Calculated properties

According to DFT-PBEsol, orthorhombic Cs3AuGe4 in #59 has a formation energy of -0.30 eV per atom.
At the hybrid DFT (HSE06) level, tetragonal ScTi2Ir9 in #123 shows a formation energy of -0.80 eV per atom.
At the r2SCAN+D3(BJ)+SOC level, monoclinic LuAg5 in #12 (remark: doubtful: it includes the strain energy of another functional's geometry) shows a formation energy of -0.11 eV per atom.
At the PET-MAD-S 1.6 (machine-learned potential) level, tetragonal PtCu8 in #139 shows a formation energy of -0.06 eV per atom.
At the rMS-RPBEl level, cubic palladium phosphide sulfide in #198 (remark: doubtful: it includes the strain energy of another functional's geometry) shows a formation energy of -0.27 eV per atom.
According to DFT-PBEsol, Pd6Ni2AgSn3 in C2/m has a formation energy of -0.39 eV per atom.
According to SevenNet-l3i5 (machine-learned potential), monoclinic La5ScAs2S in #8 (remark: doubtful: it relaxed to a cell whose proportions differ from the given one's by over 8%) has a formation energy of -1.09 eV per atom.
According to DFT-PBEsol, orthorhombic Sc3Rh in #62 has a formation energy of -0.52 eV per atom.
According to DFT (r2SCAN), Ca2Ag4SnGe3 in Amm2 has a formation energy of -0.31 eV per atom.
According to DFT-PBEsol, monoclinic In5P4Sb in #8 has a formation energy of -0.16 eV per atom.
At the PET-OMat-S+D3(BJ) (machine-learned potential) level, monoclinic Mg5BeS3Te3 in #8 shows a formation energy of -1.04 eV per atom.
At the DFT (r2SCAN) level, hexagonal Y3IrCuNiAl3 in #174 shows a formation energy of -0.69 eV per atom.